Simulation summary

compound & symmetry & theory & result \\
\hline
EuHfS3 & Pnma & r²SCAN & electric field gradient Vzz at Eu -7.44 ×10²¹ V/m²; electric field gradient asymmetry η at the europium nucleus 0.28; Eu quadrupolar coupling magnitude 163 MHz; highest NQR transition frequency for Eu 48.0 MHz; electric field gradient Vzz at Hf 5.80 ×10²¹ V/m²; electric field gradient asymmetry η at the hafnium nucleus 0.61 \\
Sm3CuGeS7 & P63 & r2SCAN shifted to the HSE06 gap & n(0) 2.60; clamped-ion dielectric permittivity ε(∞) 6.76; n(589 nm) 2.77; Δn(λ → ∞) 0.072; Δn(589 nm) 0.099; Abbe number 12 \\
BaMg3 & Cmcm & r²SCAN & spectral reflectance R(λ) at 450 nm 75 %; spectral reflectance R(λ) at 550 nm 72 %; spectral reflectance R(λ) at 633 nm 71 %; spectral reflectance R(λ) at 650 nm 70 % \\
NpPu2F8 & C2/m & r2SCAN+U & heat of formation -4.05 eV atom⁻¹ \\
Cl3FHgTl2 & Immm & r2SCAN+rVV10 & E(VB) − E(VB−1) 0.19 eV \\
RhRuScZr & F-43m & r²SCAN & 3d-projected electron count per Sc site in the occupied bands 1.8; normalized first moment of the occupied Sc 3d projected density of states about EF -2.68 eV; 4d-projected electron count per Zr site in the occupied bands 2.9; normalized first moment of the occupied Zr 4d projected density of states about EF -2.97 eV; 4d-projected electron count per Ru site in the occupied bands 7.5; normalized first moment of the occupied Ru 4d projected density of states about EF -2.51 eV \\
AlCrFeTi & F-43m & r²SCAN & shear elastic modulus 110 GPa; Young's modulus of elasticity 262 GPa; Poisson's ratio (μ) 0.19; calculated density 5.71 g/cm^3; bulk modulus under hydrostatic loading 143 GPa; universal elastic anisotropy index 0.14 \\
H6ILi & Immm & r2SCAN + SOC & spin splitting of the valence band 0.00 meV; spin-splitting parameter α of the valence band 0.00 eV Å; spin-orbit-induced spin splitting in the conduction band 0.00 meV; conduction band spin splitting parameter αc 0.00 eV Å \\
GeIn5La6 & Cmmm & r²SCAN & 5d-projected electron count per La site in the occupied bands 2.2; normalized first moment of the occupied La 5d projected density of states about EF -1.80 eV; 4f-projected electron count per La site in the occupied bands 0.1; normalized first moment of the occupied La 4f projected density of states about EF -1.05 eV; 5s-projected electron count per In site in the occupied bands 1.2; normalized first moment of the occupied In 5s projected density of states about EF -5.37 eV \\
F9Li2MgRb3 & P-3m1 & r²SCAN & net spin moment 0.13 μB per atom \\
HfFeSi & Pnma & r²SCAN & dNN(Fe–Si) 2.40 Å; dNN(Hf–Si) 2.68 Å \\
Li3NaSe6U2 & C2/m & HSE06 & calculated band gap 1.86 eV \\
BaPdF6 (barium hexafluoropalladate) & R-3 & r²SCAN & me* in the ab plane 3.4 m₀; effective electron mass in the c direction 7.5 m₀ \\
K2LiLuSb2 & Ibam & r2SCAN+rVV10 shifted to the HSE06 gap & index of refraction along a at a wavelength of 589 nm 3.00; nb(589 nm) 2.82; index of refraction for c-polarized light (589 nm) 3.19 \\
F6LiTcTl & P-31c & r²SCAN & antiferromagnetic ordering temperature 1.2 K; mean-field estimate of the ordering temperature 1.4 K; Curie–Weiss θ -1.6 K; energy width of the spin-wave spectrum 0.26 meV \\
C16H11N3O2 & P-1 & r2SCAN+rVV10 & 2p-projected electron count per N site in the occupied bands 3.1; occupied N 2p band center relative to the valence band maximum -4.83 eV \\